First-principles data

rock salt AlN with Sr on 8.33% of the cation sites and Zr on 8.33% of the cation sites, stress-free, one quasi-random Al40Sr4Zr4N48 cell by r2SCAN+rVV10 → effective coordination number of nitrogen 5.0, average length of bonds to N 2.047 Å
zinc blende GaN co-doped with 16.7% Li and 16.7% Nb on the cation sites, zero external stress, random alloy modelled by one Ga32Li8Nb8N48 SQS by r2SCAN+rVV10 → effective coordination number of nitrogen 3.8, average length of bonds to N 1.960 Å
zinc-blende phase of AlN in which silicon substitutes for 8.33% of the cations and carbon for 8.33% of the anions, zero external stress, random alloy modelled by one Al44Si4C4N44 SQS by r2SCAN+rVV10 → effective coordination number of nitrogen 4.0, average length of bonds to N 1.888 Å
zinc blende GaN co-doped with 4.17% Mg and 4.17% Ge on the cation sites, zero external stress, random alloy modelled by one Ga44Mg2Ge2N48 SQS by r2SCAN+rVV10 → effective coordination number of nitrogen 4.0, average length of bonds to N 1.943 Å
wurtzite GaN with Li on 8.33% of the cation sites and Zr on 16.7% of the cation sites, stress-free, one quasi-random Ga36Zr8Li4N48 cell by r2SCAN+rVV10 → effective coordination number of nitrogen 3.9, average length of bonds to N 1.975 Å